Computed values

C₂H₅NO₂ in P1, under an applied pressure of 4 GPa | LDA | calculated energy band gap: 4.74 eV
Nb2C in P-3m1, +2.4% shear strain between [1-100] and [11-20] | HSE06 | calculated energy band gap: 0.00 eV [experiment: unstrained NbC0.5 (alloy, orthorhombic): band gap 0 eV (a metal, no gap)]
Co1 O4 V1 in P2/c | PBEsol+DMFT | calculated energy band gap: 0.54 eV
O4 Ti1 V1 in I4₁md, +2% strain along the [100] axis, no transverse cell relaxation | MGGAC | calculated energy band gap: 0.00 eV